According to r²SCAN, orthorhombic K2PdH3 (potassium palladium hydride) (Immm, #71) has an average volume per atom of 16.9 Å3/atom.
At the HSE06 level, LaAgO2 (R-3m) shows a calculated E_g^dir of 4.27 eV.
At the HSE06 level, orthorhombic BaAl4Te7 (barium aluminum telluride) (Pmn21, #31) shows a calculated band gap E_g of 2.38 eV.
According to r²SCAN, cubic Sr4Ga3Al3O13 (strontium gallium aluminum oxide) (P-43n, #218) has a ΔH_f of -2.85 eV/atom.
At the r²SCAN+rVV10 level, Na2InPb (P4/mmm) shows a calculated band gap E_g of 0.00 eV.
At the r²SCAN+rVV10 level, orthorhombic Al2TeS2 (Cmc21, #36) shows an average volume per atom of 25.3 Å3/atom.
According to r²SCAN, BaTaNbO6 (P4mm) has a ΔH_f of -3.15 eV/atom.
At the r²SCAN+rVV10 level, Ba3BN2I3 (P21/m) shows a ΔH_f of -1.67 eV/atom.
According to r²SCAN, orthorhombic PtOsO4 (platinum osmium oxide) (Cmmm, #65) has a largest local moment of 0.67 Bohr magnetons, a μ_0M_s of 0.00 T, a Fermi-level spin polarization magnitude of 0.0 % and an energy gain of the FM state over the most stable alternative spin configuration of -6.4 meV per magnetic atom.
According to r²SCAN+rVV10, monoclinic CaSbSe2I (C2/m, #12) has a pressure derivative of the average refractive index (dn/dP) of 46.37 10⁻³ per GPa, a largest stress-optical coefficient of 55.2 per TPa, a highest AO figure of merit for longitudinal acoustic waves of 142.69 10⁻¹⁵ s³/kg and a highest value of the Brillouin figure n⁷p²/(ρv) of 3094.3 10⁻⁹ m² s/kg.
At the optB86b-vdW level, rhombohedral Bi4Po3 (R-3m, #166) shows a ΔH_f of -0.12 eV/atom.
According to r²SCAN+rVV10, hexagonal KBeBO3 (P63/m, #176) has a ΔH_f of -2.62 eV/atom.